First-principles data

Crystal & Case & Method & Remark & Result \\
\hline
H-free amorphous silicon oxycarbide with 9 at.% C (Si$_{42}$C$_{10}$O$_{64}$ model) & reaction Si-O + H2O → Si-OH + H-O of one molecule with one Si-O bond, for one representative 1.61 Å Si–O bond, attacked Si coordinated by 4 O, leaving O by 2 Si, Si–O–Si angle 129° & PBE0-D3(BJ) on r2SCAN+rVV10 geometries & the glass is a bond-switching model; the attacked bond doesn't fully break & theoretical E$_{g}$ (Γ point, TS) 6.84 eV; theoretical E$_{g}$(Γ) of the product cell 6.82 eV \\
aqueous reaction of the H$_{2}$PO$_{4}$⁻ anion with Zn(OH)(H$_{2}$O)$_{2}$-OZn(OH)(H$_{2}$O)$_{2}$ (a model cluster for oxides of In, Ga, Zn or Sn, including IGZO and ITO) that breaks the Zn-O bond & 3 additional explicit H₂O, etchant at 1 mol L⁻¹, path starting with binding of the new group at the metal center & LC-ωPBE-D3(BJ)/SMD//B3LYP-D4 & this method missed its lab check; no saddle was found, so a constrained structure stands in for it; includes the metal's uptake of water; the metal may hold too few waters; forms with a further bridge, which can be much lower, were left out & relative free energy of TS2 at 25 °C (Zn-O bond formation, separated reactants taken as zero) -18.8 kJ/mol \\
clean ruthenium (0001) surface & dicarbonyl(cyclopentadienyl)cobalt adsorbed, in-plane cell area 1.01 nm² & transition-state theory on rev-vdW-DF2//r2SCAN+rVV10 & this method missed its lab check on desorption & E$_{a}$(molecular desorption, 250 °C) in the Arrhenius rate law 3.31 eV; log10 k$_{des}$ (k$_{des}$ in s⁻¹) for desorption of the intact molecule at 150 °C -20.0; log10 k$_{des}$ (k$_{des}$ in s⁻¹) for desorption of the intact molecule at 250 °C -12.5; log10 k$_{des}$ (k$_{des}$ in s⁻¹) for desorption of the intact molecule at 350 °C -7.4; log10 k$_{des}$ (k$_{des}$ in s⁻¹) for desorption of the intact molecule at 450 °C -3.7 \\
gas-phase reaction P(tBu)3 → PH(tBu)2 + Me2C=CH2 & - & ωB97M(2)//PBE0-D3(BJ) & not checked against measurements & single-step barrier height in enthalpy at 298 K 284.0 kJ/mol \\